Compound, Symmetry, Case, Method, Remark, Mean electron effective mass [m_e]
In₂CaTeS₃, "C2, no. 5", -, GAM, -, 0.46
Zn₂CdMgO₄, "I-4m2, no. 119", -, HSEsol, -, 0.23
Sr3MgC8, Cm, -, DFT (PBEsol), -, 0.59
GaInBa₂O₅, "Ima2, no. 46", -, DFT (PBEsol), -, 0.26
LaSO, "Cmce, no. 64", -, vdW-DF2, -, 0.70
Ga₂Sc₄Ge₃O₁₅, "Cc, no. 9", -, r2SCAN meta-GGA, -, 0.47
Al₂GaIn₂As₅, "Imm2, no. 44", -, r2SCAN meta-GGA, -, 0.08
Al₄InAs₄Sb, "R3m, no. 160", -, HISS, doubtful, 0.12
ZnSr₂O₂I₂, "I4/mmm, no. 139", "two-dimensional (2D) nanosheet, 3 layers", r2SCAN+D3(BJ), -, 0.37
Ba2PbSrO4, Cmmm, -, HSE06 hybrid DFT, -, 0.56
AlFeKH₆, "C2, no. 5", -, mBJ, -, 1.79
Cu₃KRb₂P₂, "R-3m, no. 166", -, DFT (PBEsol), -, 0.45
FrK2As, Fm-3m, -, HISS, -, 0.13
Hf₄Te₃SH₄Br₄, "R3m, no. 160", -, optPBE-vdW, -, 0.62
Ag₆RbCsSe₄, "Cm, no. 8", -, r2SCAN meta-GGA, -, 0.16
TlKS, "P2₁/m, no. 11", -, r2SCAN meta-GGA, doubtful, 0.43